{"compound": "Ga_Si defect near the interface of Si3N4 with the polar faces of Al0.25Ga0.75N", "system": "1.9 Å into the amorphous Si3N4 from interface 1, the metal face, (0001), of Al0.25Ga0.75N against Si3N4, at a site bonded to 4 N", "method": "TASK", "remark": "one site in one model; shallow levels aren't counted; includes a wider rearrangement of the stack; the defect moves or rebonds away from this site", "stable charge state q at EF = EV (Al0.25Ga0.75N) [e]": 1, "q (EF at Al0.25Ga0.75N CBM) [e]": -1}
{"compound": "V_Al defect in the interface region of Al2O3 on Al0.25Ga0.75N(0001)", "system": "6.0 Å into the Al0.25Ga0.75N from interface 1, the Ga face, (0001), of Al0.25Ga0.75N against Al2O3, at a site bonded to 4 N", "method": "HISS", "remark": "one site in one model; shallow levels aren't counted; the defect moves or rebonds away from this site; a broken-symmetry spin state", "stable charge state q at EF = EV (Al0.25Ga0.75N) [e]": 4, "q (EF at Al0.25Ga0.75N CBM) [e]": -3}
{"compound": "Ga_Si defect near the interface of SiO2 with the polar faces of Al0.25Ga0.75N", "system": "6.0 Å into the amorphous SiO2 from interface 1, the metal face, (0001), of Al0.25Ga0.75N against SiO2, at a site bonded to 4 O", "method": "DFT-HSE06", "remark": "one site in one model; shallow levels aren't counted; includes a wider rearrangement of the stack", "stable charge state q at EF = EV (Al0.25Ga0.75N) [e]": 1, "q (EF at Al0.25Ga0.75N CBM) [e]": -1}